When the reaction [C2H4S2]H* + Ru(EtCp)2 → [C2H4S2]Ru(EtCp)* + EtCpH (Ru(EtCp)2 = bis(ethylcyclopentadienyl)ruthenium) at a full inhibitor layer of 1,2-ethanedithiol (bound by ethanedithiol + NH2* → C2H5S2* + NH3; 3.4 per nm²) on amorphous Si3N4 with surface densities of 4.3 NH2 and 4.3 NH per nm² (1.16 nm² of surface per supercell) is calculated with HSE06-D3(BJ)//r2SCAN+rVV10 (remark: not checked against measurements; crowded by its periodic images; its edge-sharing tetrahedra may be unusually reactive; one patch of a glass that a learned potential made; the reference layer relaxed to a lower form; the slab has a lower form), the activation barrier (from the adsorbed state) is 1.87 eV. When the reaction O-H* + Ru(dmbd)(CO)3 → O-Ru(CO)3(dmbd·H)* (Ru(dmbd)(CO)3 = tricarbonyl(2,3-dimethylbutadiene)ruthenium) on hydroxylated monoclinic HfO2(-111), with 2.3 terminal OH and 2.3 bridging OH per nm² (1.31 nm² cell) is calculated with ωB97M-V//r2SCAN+rVV10 (remark: r2SCAN+rVV10 missed its lab check on barriers; a lower path may exist), the activation barrier (from the adsorbed state) is 1.84 eV and the transition-state energy (relative to the separated reactants) is 0.73 eV. We ran optB88-vdW//r2SCAN+rVV10 on the reaction MoO2Br* + H2 → MoHOBr(OH)* on model native oxide of W (amorphous WO3, 4.1 OH per nm²) bearing O-MoO2Br* from O-H* + MoO2Br2 → O-MoO2Br* + HBr (1.46 nm² of surface per supercell) (remark: not checked against measurements; one patch of a glass that a learned potential made) and found that its activation barrier (from the adsorbed state) is 1.56 eV, its transition-state energy (relative to the separated reactants) is 1.41 eV and its reaction energy (from the separated reactants to the adsorbed products) is 0.32 eV. When the reaction GeCl4 → GeCl3* + Cl* (with one of the surface's OH pulled off it and onto the Ge, so that the unit has no bond to the surface) on amorphous Al2O3 with 7.2×10¹⁴ OH/cm² (1.11 nm² of surface per supercell) is calculated with r2SCAN+rVV10 (remark: this method missed its lab check on barriers; a lower path may exist; includes a surface proton's move; one patch of a glass that a learned potential made; the saddle may be that of another motion; the slab has a lower form), the activation barrier (from the adsorbed state) is 0.85 eV. We ran ωB97M-V//r2SCAN+rVV10 on the reaction Mo(CO)2(NO)* + H2 → Mo(CO)(NO)(H2)* + CO (with further changes of bonds, with the co-reactant's H-H bond parted) on hydroxylated monoclinic ZrO2(-111), with 4.5 bridging OH per nm², carrying the product of O-H* + Mo(MeCp)(CO)2(NO) → O-Mo(CO)2(NO)* + MeCpH (1.33 nm² of surface per supercell) (remark: not checked against measurements; the reference surface relaxed to a lower form) and found that its activation barrier (from the adsorbed state) is 0.74 eV, its transition-state energy (relative to the separated reactants) is 0.66 eV and its reaction energy (from the separated reactants to the adsorbed products) is 0.58 eV. When the reaction Cl* + MoOCl4 → MoOCl5* (bound by one of its O in the place of that Cl) on Si(100)-2×1:Cl, with a single Cl on every dimer atom (1.18 nm² of surface per supercell) is calculated with HSE06-D3(BJ)//r2SCAN+rVV10 (remark: r2SCAN+rVV10 missed its lab check on barriers), the activation barrier (from the adsorbed state) is 1.17 eV and the transition-state energy (relative to the separated reactants) is 0.60 eV. When the reaction HfCp(NMe2)3 → Hf(C5H5)(NMe2)2* + NMe2* (HfCp(NMe2)3 = (cyclopentadienyl)tris(dimethylamido)hafnium) on Ru(0001), with a quarter layer of O in hcp hollows (2×2) (1.01 nm² cell) is calculated with optB88-vdW//r2SCAN+rVV10 (remark: r2SCAN+rVV10 missed its lab check on barriers; crowded by its periodic images; the adsorbed molecule has a nearly broken bond), the activation barrier (from the adsorbed state) is 0.46 eV. When the reaction [C5H7O2]* + RuCpEt(CO)2 → Et* + [C5H7O2]Ru(C5H5)(CO)2* (RuCpEt(CO)2 = dicarbonyl(cyclopentadienyl)(ethyl)ruthenium) at a full inhibitor layer of acetylacetone (enol) (bound by Hacac → C5H7O2* + ½ H2; 3.4 per nm²) on bare TiN(100) (1.78 nm² cell) is calculated with rev-vdW-DF2//r2SCAN+rVV10 (remark: not checked against measurements; from a constrained structure, not a true saddle; its electronic state is in doubt), the activation barrier (from the adsorbed state) is 4.99 eV. When the reaction C2H5O* → C2H5* + O* at a full inhibitor layer of ethanol (bound by EtOH → C2H5O* + ½ H2; 5.9 per nm²) on clean Mo(110) surface (1.54 nm² of surface per supercell) is calculated with r2SCAN+rVV10 (remark: this method missed its lab check on layers' densities and losses; the reference surface relaxed to a lower form; the top and products are at different molecules of the layer), the activation barrier is 0.86 eV. We ran optB88-vdW//r2SCAN+rVV10 on the reaction Mo(C6H6)2 → C12H11Mo* + H* (by C-H scission) on wurtzite CoO(0001) with 5.7 bridging OH per nm² (a model of cobalt's native oxide) (1.40 nm² cell) (remark: r2SCAN+rVV10 missed its lab check on barriers; a lower path may exist; this method nearly closes the oxide's gap) and found that its activation barrier (from the adsorbed state) is 1.60 eV. When the reaction Mo(CO)6 → Mo(CO)5* + CO on Si-H-terminated α-cristobalite SiO2(101) (4.9 groups/nm²) (1.63 nm² of surface per supercell) is calculated with r2SCAN+rVV10 (remark: this method missed its lab check on barriers; a lower path may exist; the saddle may be that of another motion), the activation barrier (from the adsorbed state) is 1.58 eV and the transition-state energy (relative to the separated reactants) is 1.17 eV. We ran optB88-vdW//r2SCAN+rVV10 on the reaction Ru(C5H5)(CO)2* + H2 → RuH(CO)2* + CpH on amorphous Ta2O5 (4.7 OH/nm²) after O-H* + RuCpEt(CO)2 → O-Ru(C5H5)(CO)2* + C2H6 (1.27 nm² of surface per supercell) (remark: not checked against measurements; a higher saddle may lie on the way; one patch of a glass that a learned potential made; the slab has a lower form) and found that its activation barrier (from the adsorbed state) is 1.42 eV and its transition-state energy (relative to the separated reactants) is 1.31 eV. We ran rev-vdW-DF2//r2SCAN+rVV10 on the reaction Hf(NMe2)4 → C8H23HfN4* + H* (by C-H scission; Hf(NMe2)4 = tetrakis(dimethylamido)hafnium) on clean (110)-oriented RuO2 surface (1.18 nm² of surface per supercell) (remark: r2SCAN+rVV10 missed its lab check on barriers; its electronic state is in doubt; r2SCAN+rVV10's magnetism here may be an artefact) and found that its activation barrier (from the adsorbed state) is 0.03 eV and its transition-state energy (relative to the separated reactants) is -4.03 eV. When the reaction Al(iBu)3 → Al(iBu)2* + iBu* (Al(iBu)3 = triisobutylaluminium) on bare Cu(111) (1.48 nm² cell) is calculated with rev-vdW-DF2//r2SCAN+rVV10 (remark: r2SCAN+rVV10 missed its lab check on barriers), the activation barrier (from the adsorbed state) is 0.18 eV and the transition-state energy (relative to the separated reactants) is -1.17 eV. When the reaction Si-H* + Hf(NEtMe)4 → Si-Hf(NEtMe)3* + HNEtMe (Hf(NEtMe)4 = tetrakis(ethylmethylamido)hafnium) on H-terminated Si0.5Ge0.5(100)-(2×1) (one H per dimer atom) (1.22 nm² of surface per supercell) is calculated with rev-vdW-DF2//r2SCAN+rVV10 (remark: r2SCAN+rVV10 missed its lab check on barriers; crowded by its periodic images; one random arrangement of the alloy), the activation barrier (from the adsorbed state) is 0.54 eV. When the reaction CCTBA → Co2(CO)5(C6H10)* + CO* (CCTBA = dicobalt hexacarbonyl tert-butylacetylene) on bare Co(0001) (1.47 nm² cell) is calculated with RPBE//r2SCAN+rVV10 (remark: r2SCAN+rVV10 missed its lab check on barriers; from a constrained structure, not a true saddle), the activation barrier (from the adsorbed state) is 0.33 eV and the transition-state energy (relative to the separated reactants) is -0.31 eV. We ran RPBE//r2SCAN+rVV10 on the reaction C5H13O2Si* + H2O → C5H14O3Si + H* at a full inhibitor layer of trimethoxy(propyl)silane (bound by Si(nPr)(OMe)3 → SiC5H13O2* + CH3O*; 1.3 per nm²) on bare C54 TiSi2(001) surface (1.57 nm² of surface per supercell) (remark: r2SCAN+rVV10 missed its lab check on layers' densities and losses; a higher saddle may lie on the way; other bonds change too; the slab has a lower form) and found that its activation barrier (from the adsorbed state) is 1.22 eV and its transition-state energy (relative to the separated reactants) is 0.67 eV. We ran r2SCAN+rVV10 on the reaction C2H3O2* + H2 → AcOH + H* at a full inhibitor layer of acetic acid (bound by AcOH → C2H3O2* + ½ H2; 7.2 per nm²) on clean Pt(111) surface (1.67 nm² of surface per supercell) (remark: this method missed its lab check on layers' densities and losses; a bond of the adsorbed molecule is much longer than in the gas) and found that its activation barrier (from the adsorbed state) is 0.27 eV. We ran HSE06-D3(BJ)//r2SCAN+rVV10 on the reaction PH2(tBu) → PH2* + tBu* (PH2(tBu) = (tert-butyl)phosphine) on clean germanium (100) surface with p(2×2) ordering of buckled dimers (1.28 nm² of surface per supercell) (remark: r2SCAN+rVV10 missed its lab check on barriers; a higher saddle may lie on the way; a lower path may exist; a structure isn't fully relaxed; an approximate top, which may be no true saddle) and found that its activation barrier (from the adsorbed state) is 2.18 eV and its transition-state energy (relative to the separated reactants) is 0.48 eV. We ran optB88-vdW//r2SCAN+rVV10 on the reaction Ru(cymene)(C6H7)* + H2 → RuH(C6H7)(cymene·H)* on Cu2O(100) with 5.6 bridging OH per nm² (a model of copper's native oxide), carrying the product of Ru(cymene)(chd) → C16H21Ru* + H* (by C-H scission, and then H2O leaves to the gas, taking the surface's OH with it) (1.43 nm² cell) (remark: not checked against measurements; a lower path may exist; the precursor's own reaction is doubtful) and found that its activation barrier (from the adsorbed state) is 1.46 eV and its transition-state energy (relative to the separated reactants) is 1.33 eV. We ran RPBE//r2SCAN+rVV10 on the reaction MoOCl4 → MoCl4* + O* on bare TiC(100) (1.21 nm² cell) (remark: r2SCAN+rVV10 missed its lab check on barriers) and found that its activation barrier (from the adsorbed state) is 1.78 eV and its transition-state energy (relative to the separated reactants) is 0.15 eV. When the reaction C8H18O3P* + H2O → OctPO3H2 + OH* at a full inhibitor layer of octylphosphonic acid (bound by OctPO3H2 → PC8H18O3* + ½ H2; 5.4 per nm²) on clean W(110) surface (1.48 nm² of surface per supercell) is calculated with rev-vdW-DF2//r2SCAN+rVV10 (remark: r2SCAN+rVV10 missed its lab check on layers' densities and losses), the activation barrier (from the adsorbed state) is 0.55 eV, the transition-state energy (relative to the separated reactants) is 0.11 eV, the reaction energy (from the separated reactants to the adsorbed products) is -0.01 eV, the reaction energy (from the separated reactants to the separated products) is 2.03 eV and the desorption energy of the gaseous product is 2.04 eV. When the reaction Ru(EtCp)2 → C14H17Ru* + H* (by C-H scission, on the surface's metal atoms; Ru(EtCp)2 = bis(ethylcyclopentadienyl)ruthenium) on bare c-TaN(100) (distorted) (1.54 nm² of surface per supercell) is calculated with RPBE//r2SCAN+rVV10 (remark: r2SCAN+rVV10 missed its lab check on barriers; a higher saddle may lie on the way; a structure isn't fully relaxed; its electronic state is in doubt; the ideal slab's distortion is peculiar to this cell), the activation barrier (from the adsorbed state) is 1.85 eV and the transition-state energy (relative to the separated reactants) is 2.41 eV.